First-principles data

Q: What does LAK on r2SCAN geometries give for a Ga atom (neighbours O at 1.84, 1.89, 1.96, 2.00 and 2.03 Å; nearest metal Ga at 3.07 Å; 2.43 Å from the defect) at interstitial H (charge +1; as a hydroxyl; nearest metals Ga at 2.3 Å, Ga at 2.4 Å, Ga at 2.5 Å, Ga at 2.8 Å and Ga at 3.4 Å) in amorphous In-Ga oxide (In:Ga = 1:5) (remark: such values missed their lab check; a learned potential made the glass; includes a lasting rearrangement of the glass)?
A: The C_Q (e²qQ/h) of ⁷¹Ga is -18.2 MHz and the electric-field-gradient (EFG) asymmetry η is 0.62.

Q: What does HSE06 on r2SCAN geometries give for a Ga atom (bonded to 4 O; 3.30 Å from the defect) (the lower in coupling of 2 such) at an O vacancy (charge 0; the missing O was bonded to 1 Ga and 3 Zn; nearest metals Zn at 1.5 Å, Ga at 1.7 Å, Zn at 1.8 Å, Zn at 2.5 Å and Ga at 3.3 Å) in amorphous GaZnO_x (Ga/Zn = 1/1) (remark: such values missed their lab check; a learned potential made the glass)?
A: The C_Q (e²qQ/h) of ⁷¹Ga is -20.9 MHz.

Task: estimate the HSE06 on r2SCAN geometries result for a Ga atom (bonded to 4 O at 1.79 to 1.88 Å) in amorphous InGaZnO4 (defect-free, quenched sample 5) (remark: such values missed their lab check; a learned potential made the glass).
Answer: C_Q (e²qQ/h) of ⁷¹Ga 19.8 MHz

Task: estimate the HSE06 on r2SCAN geometries result for a Ga atom (bonded to 4 O at 1.82 to 1.91 Å) (the lower in coupling of 2 such) in amorphous Ga2O3 (defect-free, quenched sample 2) (remark: such values missed their lab check; a learned potential made the glass).
Answer: C_Q (e²qQ/h) of ⁷¹Ga 12.9 MHz

Task: estimate the HSE06 on r2SCAN geometries result for a Ga atom (bonded to 5 O; 3.96 Å from the defect) at interstitial H (charge -1; as H on metal; nearest metals Ga at 1.7 Å, In at 2.0 Å, In at 2.7 Å, Ga at 3.0 Å and In at 3.6 Å) in amorphous InGaO_x (In/Ga = 1/1) (remark: such values missed their lab check; a learned potential made the glass; usually not the lowest form at this charge).
Answer: C_Q (e²qQ/h) of ⁷¹Ga 20.0 MHz

Task: estimate the LAK on r2SCAN geometries result for a Ga atom (neighbours O at 1.79, 1.84, 1.92 and 1.95 Å; nearest metal Zn at 2.73 Å; 2.45 Å from the defect) at interstitial H (charge +1; as a hydroxyl; nearest metals Ga at 2.5 Å, Zn at 2.6 Å, Zn at 2.6 Å, Ga at 2.7 Å and In at 2.7 Å) in non-crystalline In–Ga–Zn oxide with [In]:[Ga]:[Zn] = 1:1:2 (remark: such values missed their lab check; a learned potential made the glass).
Answer: C_Q (e²qQ/h) of ⁷¹Ga -27.8 MHz and electric-field-gradient (EFG) asymmetry η 0.80

Q: What does DFT (r2SCAN) give for a Ga atom (bonded to 4 O at 1.78 to 1.90 Å) in amorphous In-Ga-Zn oxide (In:Ga:Zn = 2:2:1) (defect-free, quenched sample 7) (remark: such values missed their lab check; a learned potential made the glass)?
A: The C_Q (e²qQ/h) of ⁷¹Ga is -19.9 MHz and the electric-field-gradient (EFG) asymmetry η is 0.09.

Q: What does DFT (r2SCAN) give for a Ga atom (bonded to 4 O at 1.78 to 1.94 Å) in non-crystalline In–Ga–Zn oxide with [In]:[Ga]:[Zn] = 1:3:2 (defect-free, quenched sample 2) (remark: such values missed their lab check; a learned potential made the glass)?
A: The C_Q (e²qQ/h) of ⁷¹Ga is -23.5 MHz and the electric-field-gradient (EFG) asymmetry η is 0.72.

Task: estimate the LAK on r2SCAN geometries result for a Ga atom (neighbours O at 1.89, 1.90, 1.90 and 2.00 Å; H at 1.69 Å; nearest metal Ga at 2.87 Å; 1.69 Å from the defect) at an O vacancy holding one H (charge -1; as H on metal; the missing O was bonded to 1 In and 2 Ga; nearest metals Ga at 2.0 Å, In at 2.1 Å, Ga at 2.2 Å, Ga at 2.6 Å and Ga at 3.4 Å) in non-crystalline In–Ga–Zn oxide with [In]:[Ga]:[Zn] = 2:3:1 (remark: such values missed their lab check; a learned potential made the glass; it may ionize in a larger cell; metals trap two of the electrons, and in HSE06 such forms are almost never as stable as charge +1).
Answer: C_Q (e²qQ/h) of ⁷¹Ga 18.2 MHz and electric-field-gradient (EFG) asymmetry η 0.32

Task: estimate the DFT (r2SCAN) result for a Ga atom (with a share of the trapped electrons; neighbours O at 1.85, 1.87 and 1.90 Å; nearest metal In at 2.80 Å; 1.52 Å from the defect) at an O vacancy holding one H (charge -1; as H on metal; the missing O was bonded to 2 In and 1 Ga; nearest metals Ga at 1.5 Å, In at 1.7 Å, In at 2.3 Å, Ga at 3.8 Å and In at 3.9 Å) in non-crystalline In–Ga–Zn oxide with [In]:[Ga]:[Zn] = 2:1:1 (remark: such values missed their lab check; a learned potential made the glass; metals trap two of the electrons, and in HSE06 such forms are almost never as stable as charge +1).
Answer: C_Q (e²qQ/h) of ⁷¹Ga -8.4 MHz and electric-field-gradient (EFG) asymmetry η 0.71

Task: estimate the DFT (r2SCAN) result for a Ga atom (bonded to 5 O; 3.91 Å from the defect) at an O vacancy holding two H (charge 0; as two H on metals; the missing O was bonded to 3 In and 1 Ga; nearest metals In at 2.2 Å, In at 2.2 Å, In at 2.2 Å, Ga at 2.3 Å and In at 3.1 Å) in non-crystalline In–Ga–Zn oxide with [In]:[Ga]:[Zn] = 4:1:1 (remark: such values missed their lab check; a learned potential made the glass).
Answer: C_Q (e²qQ/h) of ⁷¹Ga 6.7 MHz and electric-field-gradient (EFG) asymmetry η 0.39

Task: estimate the HSE06 on r2SCAN geometries result for a Ga atom (with a share of the trapped electrons; neighbours O at 1.88, 2.01 and 2.04 Å; nearest metal Ga at 2.52 Å; 1.55 Å from the defect) at an O vacancy (charge 0; the missing O was bonded to 3 Ga; nearest metals Ga at 1.5 Å, Ga at 1.7 Å, Ga at 2.6 Å, Ga at 3.4 Å and Zn at 3.4 Å) in amorphous In-Ga-Zn oxide (In:Ga:Zn = 1:2:1) (remark: such values missed their lab check; a learned potential made the glass).
Answer: C_Q (e²qQ/h) of ⁷¹Ga 25.2 MHz and electric-field-gradient (EFG) asymmetry η 0.77

Q: What does HSE06 on r2SCAN geometries give for a Ga atom (bonded to 4 O; 3.87 Å from the defect) at an O vacancy holding one H (charge +1; as H on metal; the missing O was bonded to 1 In and 2 Zn; nearest metals Zn at 1.8 Å, In at 2.0 Å, Zn at 3.0 Å, Zn at 3.1 Å and Ga at 3.1 Å) in non-crystalline In–Ga–Zn oxide with [In]:[Ga]:[Zn] = 1:1:4 (remark: such values missed their lab check; a learned potential made the glass)?
A: The C_Q (e²qQ/h) of ⁷¹Ga is -14.8 MHz.